R-3m RbLaSe2(0001) on P212121 BaGeO3(001); r2SCAN+rVV10 with HSE06 band edges; VBM of the film relative to the substrate: 3.66 eV; CBM of the film relative to the substrate: 1.03 eV
BN on GeS; HSE06 with r2SCAN's spin-orbit shift; calculated band gap Eg of the bottom layer: 2.38 eV; calculated band gap Eg of the top layer: 5.65 eV